| Compound | Symmetry | Case | Method | Remark | Result |
|---|---|---|---|---|---|
| Ca₂LaNbO₆ (calcium lanthanum niobium oxide) | C2/m | - | PBEsol | without LO-TO splitting | top optical phonon 743 cm⁻¹ |
| InGa₆P₇ (indium gallium phosphide) | Imm2 | +0.8% (001) biaxial strain | GFN1-xTB (tight binding) | - | volume 23 Å³ per atom |